Computed values

r2SCAN+rVV10 gives Au1 K2 Nb1 Se4 [#70] a quadrupole coupling size (Nb) of 19.1 MHz, a highest NQR line (Nb) of 3.18 MHz, a field gradient Vzz (Se) of 17.0 ×10²¹ V/m² and a field gradient's asymmetry (Se) of 0.37. DFT-r2SCAN gives NaLiSeO4 [I-4] a quadrupole coupling size (O) of 10.5 MHz and a highest NQR line (O) of 3.15 MHz. DFT-r2SCAN predicts that Pd1 Pt6 Ta2 [#12] has a quadrupole coupling size (Pd) of 122 MHz and a highest NQR line (Pd) of 35.7 MHz. DFT-r2SCAN predicts that Al1 Bi1 Ge1 O5 [#15] has a quadrupole coupling size (Al) of 13.0 MHz, a highest NQR line (Al) of 3.81 MHz, a field gradient Vzz (Ge) of -4.92 ×10²¹ V/m², a field gradient's asymmetry (Ge) of 0.94, a quadrupole coupling size (Ge) of 23.3 MHz and a highest NQR line (Ge) of 3.59 MHz. r2SCAN+rVV10 gives Be1 I2 O6 [#15] a quadrupole coupling size (I) of 985 MHz and a highest NQR line (I) of 295 MHz. DFT-r2SCAN gives Sr2Pt4As2P [I-4m2] a quadrupole coupling size (As) of 33.7 MHz, a highest NQR line (As) of 17.5 MHz, a field gradient Vzz (P) of 1.60 ×10²¹ V/m² and a field gradient's asymmetry (P) of 0.00. DFT-r2SCAN predicts that Ca2 Na3 O6 Tc1 [#12] has a quadrupole coupling size (Tc) of 30.3 MHz and a highest NQR line (Tc) of 5.00 MHz. DFT-r2SCAN gives Ca1 Cs2 F12 Pd3 [#166] a quadrupole coupling size (Ca) of 3.84 MHz and a highest NQR line (Ca) of 0.821 MHz.